DFT results

Compound	Symmetry	Case	Theory	Remark	Result	measured
beta-NaS	P63/mmc	+1% biaxial strain in the (0001) plane	r2SCAN	doubtful	reciprocal of the direction-averaged inverse hole effective mass 1.036 m0	-
WMo3SeTe7	P3m1	-1.5% biaxial strain parallel to (0001)	r²SCAN+rVV10	doubtful	reciprocal of the direction-averaged inverse hole effective mass 1.841 m0	-
Mo4Se5S3	Cm	+0.5% uniaxial strain along [010]	GFN1-xTB (tight binding)	-	reciprocal of the direction-averaged inverse hole effective mass 1.259 m0; total energy per atom referenced to zero strain 0.191 meV/atom; σ (uniaxial, tension positive) 0.617 GPa	-
Sn2ZrTiO6	P4/mmm	-	PBEsol	-	reciprocal of the direction-averaged inverse hole effective mass 0.344 m0	-
tetragonal LiInO2	-	P = 20 GPa	PBEsol	doubtful	reciprocal of the direction-averaged inverse hole effective mass 0.724 m0	-
La2ScAlO6	P4/mmm	P = 4.5 GPa	optB86b-vdW	-	reciprocal of the direction-averaged inverse hole effective mass 0.756 m0	-
LiBiO2	R-3m	-	r²SCAN+SOC	-	reciprocal of the direction-averaged inverse hole effective mass 1.182 m0	-
rutile TiO2	-	(110) in-plane biaxial strain of +2.4%, no out-of-plane cell relaxation	PBEsol	-	reciprocal of the direction-averaged inverse hole effective mass 3.459 m0	unstrained TiO2 (anatase, I41/amd): hole mass = 0.8 m_e (298 K)
MoWO6	Amm2	+1.6% biaxial strain in the (001) plane	r2SCAN	doubtful	reciprocal of the direction-averaged inverse hole effective mass 1.645 m0	-
YSc2Ga2N5	R3m	keeping the YSc2In2N5 lattice	LDA	-	reciprocal of the direction-averaged inverse hole effective mass 0.610 m0	-
ordered Sc0.6In0.4N	I4/mmm	-	revTPSS	doubtful	reciprocal of the direction-averaged inverse hole effective mass 0.381 m0	-
In2AlGaO6	Imm2	-	mBJ	doubtful	reciprocal of the direction-averaged inverse hole effective mass 2.432 m0	-
MgCu2O4	I41/a	P = 3 GPa	revPBE+D3(BJ)	-	reciprocal of the direction-averaged inverse hole effective mass 2.845 m0	-
InAlS3	Cm	-2% [010] uniaxial strain	LDA	doubtful	reciprocal of the direction-averaged inverse hole effective mass 0.576 m0	-
Ga2PAs	P3m1	+4.5% shear strain between [11-20] and [1-100]	PBEsol+D3	-	reciprocal of the direction-averaged inverse hole effective mass 0.158 m0; total energy per atom referenced to zero strain 6.255 meV/atom; shear stress 2.074 GPa	-
Ta2O5	Pbam	applied [010]–[100] shear of +2.25%	PBEsol	doubtful	reciprocal of the direction-averaged inverse hole effective mass 5.774 m0	-